Crystal & Space group & System & Method & Mean-field ordering temperature by the fit to orders in HSE06 [K] & Curie-Weiss temperature by the fit to orders in HSE06 [K] & Magnon bandwidth by the fit to orders in HSE06 [meV] \\
\hline
CrSeI & Pmmn & transition: either & HSE06 fit to orders & 311 & 311 & 75 \\
Cr2Se2IBr & P3m1 & transition: either & HSE06 fit to orders & 618 & 570 & 161 \\